HSE06 gives a thin film exposing the (010) face of PtCoGe (about 9 Å thick (on the ordered crystal's own axes), with Ni for the outermost Co) a calculated band gap of 0.00 eV. r2SCAN+D3(BJ)-ATM predicts that neutral Zn_Ge in tetragonal Cu9Zn2Ge [P4/mmm] (48-atom cell) has a density of states within about 0.4 eV of the Fermi level of 0.287 states/eV per atom.